We ran harmonic transition-state theory on RPBE//rev-vdW-DF2 on SiH3OCH(CH2N(CH3)2)(CH3)* → SiH2OCH(CH2N(CH3)2)(CH3)* + H* on the Cu(111) surface (remark: it probably has a faster way to split; DFT didn't follow the whole path) and found that its 300 °C reverse rate constant per site at unit coverages, log10(k/s⁻¹) is 9.1 and its log10 of the reactive uptake coefficient per gas-surface collision at T = 300 °C is -12.8.